tetragonal ordered BeTe0.5Se0.5 (102) (I-42d, no. 122); DFT (r2SCAN); IP 5.8 eV
cubic Mn-Cu compound MnCu3 (Pm-3m, no. 221); phonons alone in PBEsol, with the spins held in order, at 300 K; electron mean free path due to electron-phonon scattering at 300 K 7.4 nm; phonon-limited electrical resistivity at 300 K 15.15 uOhm cm
tetragonal Pd-Zn-Al compound Pd4ZnAl3 (I4/mmm, no. 139); DFT (r2SCAN); compression modulus 168 GPa
HfSbTe (Immm); DFT (r2SCAN); volume per atom 25 Å^3/atom
orthorhombic manganese platinum oxide MnPt3O8 (Pmc21, no. 26); hybrid DFT (HSE06) (remark: the magnetic order is undecided); largest atom-resolved magnetic moment 2.64 Bohr magnetons; magnetisation μ0M 0.00 T; min(E_non-FM) − EFM -1 meV per magnetic atom
TiIr3O8 (Immm), double counting: following, bands: r2scan, kelvin: 600; r2SCAN+DMFT at 600 K; relative change in resistivity for a tenfold reduction in the assumed scattering rate 88 %
Na5Ca3SbN (P4mm); DFT (r2SCAN); volume per atom 29 Å^3/atom
tetragonal ordered Cd0.25Zn0.75Te (I-42m, no. 121); DFT (r2SCAN); r2SCAN high-frequency relative permittivity 7.80
monoclinic tantalum niobium oxide TaNbO5 (Cc, no. 9); r2SCANh (remark: without LO-TO splitting); highest phonon wavenumber at q = 0 (without LO–TO splitting) 965 cm-1
orthorhombic La13Bi11O24Se12 (Amm2, no. 38); hybrid DFT (HSE06); calculated SOC-corrected band gap 2.53 eV; D_calc 7.74 g/cc; energy above the lowest-energy combination of other phases 2 meV atom⁻¹
orthorhombic La4Al4Ge6Si12O13 (103) (Immm, no. 71); DFT (r2SCAN) (remark: may be polar); surface energy 1.6 J m-2
wurtzite BeO, temperature: 300; hybrid DFT (HSE06); phonon thermal conductivity in the direction of highest conductivity at 300 K from HSE06 Boltzmann transport calculations 390.26 W m⁻¹ K⁻¹; direction-averaged LTC in the isotopically pure limit at 300 K (phonon BTE at the HSE06 level) 396.25 W m⁻¹ K⁻¹; relative weight of the four-phonon channel in the scattering of phonons that carry heat, from HSE06-based Boltzmann transport at 300 K 4.9 %; cutoff MFP giving half of the total lattice thermal conductivity at 300 K by the BTE with the HSE06 hybrid functional 104.6 nm; a-axis lattice thermal conductivity at 300 K (BTE, HSE06) 390.26 W m⁻¹ K⁻¹; b-axis lattice thermal conductivity at 300 K (HSE06, phonon BTE) 390.26 W m⁻¹ K⁻¹ [lab value: thermal conductivity = 370 W/(m K) (bromellite, in the basal plane)]
hexagonal titanium oxide TiO (10-11) (P-62m, no. 189); DFT (PBEsol); work function φ 3.5 eV [lab value: TiO (phase not stated): work function = 4.7 eV (photoemission spectroscopy)]
MgAl2SiF12 (R-3); DFT (r2SCAN); volume per atom 11 Å^3/atom
orthorhombic Pd-Pt-Be compound PdPtBe4 (Pmn21, no. 31), element: Be; r2SCAN, harmonic; one-dimensional root-mean-square displacement of beryllium at 298 K from r2SCAN 0.086 Å
orthorhombic GeSb2O5 (Cmc21, no. 36); r2SCANh; volume per atom 14 Å^3/atom
Ag2Au (Immm); DFT (r2SCAN); shear modulus 30 GPa; E 83 GPa
B9C2N9 (P1); the Bethe-Salpeter equation (on r2SCAN's bands); lowest singlet exciton binding energy from the Bethe–Salpeter equation 0.673 eV; first bright exciton energy above S1 0.000 meV; splitting between the lowest singlet and the first non-dark singlet 0.000 meV; total oscillator strength f_tot of the first bright exciton 2.31 per nm³; lowest bright exciton oscillator strength for optimally polarised light 6.9 per nm³; energy of the lowest singlet exciton relative to the lowest triplet 297.6 meV
PtZr2Se6 (P-31m); r2SCAN+rVV10, without spin-orbit coupling, over all directions; CBM effective mass 1.07 mₑ
CdZnAs4 (F222); r2SCAN+rVV10; shear modulus 27 GPa; E 69 GPa
monoclinic zinc gallium tin phosphide ZnGa2SnP4 (Pc, no. 7); HSE06+D3; volume per atom 21 Å^3/atom
Mg2Rh3Sb (R-3m), (0001) surface; DFT (PBEsol); work function φ 4.1 eV
Ca2HfZrN4 (I-4m2); DFT (r2SCAN) (remark: without LO-TO splitting); highest phonon wavenumber at q = 0 (without LO–TO splitting) 554 cm-1
orthorhombic zinc beryllium selenide ZnBe3Se4 (230) (Pmn21, no. 31); r2SCAN+rVV10; IP 6.2 eV
cubic Ac-Sn compound AcSn3 (110) (Pm-3m, no. 221); DFT-LDA; surface energy 0.8 J m-2
monoclinic nickel vanadium oxide Ni2V8O15 (10-2) (C2/c, no. 15); DFT (r2SCAN); surface energy 1.3 J m-2
monoclinic SbTeI (C2/m, no. 12); r2SCAN+rVV10; D_calc 5.83 g/cc; energy above the lowest-energy combination of other phases -27 meV atom⁻¹; cohesive energy Ec 2.51 eV atom⁻¹ [lab value: SbTeI (orthorhombic): density = 5.96 g/cm³ (X-ray density)]
HfTaC2 (R-3m); DFT (r2SCAN); volume per atom 12 Å^3/atom
BaTi2SnO6 (R3m); MPB, on r2SCAN with the gap of HSE06; minimum pitch between two waveguides at 532 nm 584 nm
IrIn2 (Fddd); DFT (r2SCAN); volume per atom 20 Å^3/atom
tetragonal Co-Sn compound Co8Sn (I4/mmm, no. 139); r2SCAN, with independent particles; extinction coefficient k of the film at 248 nm 1.89; 248 nm refractive index (RI) of the film 1.36
Sm4MgGa6Al6 (Im-3m); DFT (r2SCAN); volume per atom 20 Å^3/atom